Within vdW-DF-cx, SrZrO3 (Imma) is found to have a formation energy of -3.59 eV/atom. In the lab, SrZrO3 (Pnma) shows a formation enthalpy of -1767.3 kJ/mol, or -3.6634 eV/atom (298 K).
ullmannite-type IrSbS was studied in HSE06, where its formation energy equals -0.67 eV/atom.
Cu2SiSeTe2 (Cmc21, No. 36) was studied in PBEsol, where its formation energy equals -0.10 eV/atom.
InPt2Sc2 (P4/mbm, No. 127) was studied in PBEsol, where its formation energy equals -1.05 eV/atom.
Within r2SCAN, SnHgCu2S4 (Pmn21, No. 31) is found to have a formation energy of -0.40 eV/atom.
Within r2SCAN+SOC, Ru3Ti2Sb2 (R3m, No. 160) (remark: doubtful: it includes the strain energy of another functional's geometry) is found to have a formation energy of -0.65 eV/atom.
Within r2SCAN, Co2Rh2MoTa3 (Fmm2, No. 42) is found to have a formation energy of -0.18 eV/atom.
Within HSE06, ZnCdMgTe3 (Cm, No. 8) is found to have a formation energy of -0.74 eV/atom.
Within HSE06, Al2YLa (P4/mmm, No. 123) (remark: doubtful: it includes the strain energy of another functional's geometry) is found to have a formation energy of -0.47 eV/atom.
Mn2PbO6 (P-31m, No. 162) was studied in HSE06 (remark: not the ground state; doubtful: it includes the strain energy of another functional's geometry), where its formation energy equals -1.34 eV/atom.
Within SG4, IrV5 (Cmmm, No. 65) (remark: doubtful: it includes the strain energy of another functional's geometry) is found to have a formation energy of -0.32 eV/atom.
SnGe7Te4 (Cm) was studied in MACE-MPA-0 (machine-learned potential) (remark: doubtful: it includes the strain energy of another functional's geometry), where its formation energy equals 0.01 eV/atom.
Pd2Pt3Ba8 (C2/m, No. 12) was studied in BEEF-vdW (remark: doubtful: it includes the strain energy of another functional's geometry), where its formation energy equals -0.65 eV/atom.
InAg2 (Cmcm, No. 63) was studied in OFR2 (remark: doubtful: it includes the strain energy of another functional's geometry), where its formation energy equals -0.05 eV/atom.
TaZrHfSe6 (Cm, No. 8) was studied in r2SCAN+D3(BJ), where its formation energy equals -1.32 eV/atom.
Within HSE06+D3(BJ), a sheet of TaSn3S8 (C2/m) (1 layer) (remark: doubtful: it includes the strain energy of another functional's geometry) is found to have a formation energy of -0.61 eV/atom.
ZnRhRuTi (P4mm, No. 99) was studied in PET-MAD-S 1.6 (machine-learned potential), where its formation energy equals -0.65 eV/atom.
CuPdYLa (F-43m, No. 216) was studied in r2SCAN+SOC (remark: doubtful: it includes the strain energy of another functional's geometry), where its formation energy equals -0.48 eV/atom.
CoMn2Fe6 (R-3, No. 148) was studied in MS0 (remark: doubtful: it includes the strain energy of another functional's geometry), where its formation energy equals 0.00 eV/atom.
InPtRh2 (I4/mmm, No. 139) was studied in r2SCAN, where its formation energy equals -0.25 eV/atom.
ZnAg2F5 (Cmcm, No. 63) was studied in SevenNet-l3i5 (machine-learned potential), where its formation energy equals -1.56 eV/atom.
Within SOGGA11, Zr4CoNi (Cmme) (remark: doubtful: it includes the strain energy of another functional's geometry) is found to have a formation energy of -0.30 eV/atom.
Ga2In3BAsSb5 (Pmm2) was studied in PET-OMAD-S (machine-learned potential), where its formation energy equals 0.05 eV/atom.
Zn3Se2Te (I-4m2, No. 119) was studied in r2SCAN, where its formation energy equals -0.73 eV/atom.